DFT (r2SCAN) run on HfSiO4 (I41/amd), vacancy–Ti defect pair (V_{O}–Ti_{Hf}), q = +2 (remark: such values missed their lab check, which had only other elements; the frozen core may make Hf's shifts 10 to 20% too large) finished: Hf 4f binding energy shift relative to defect-free bulk in the initial-state approximation (single atom 3.1 Å from the defect centre) = 0.71 eV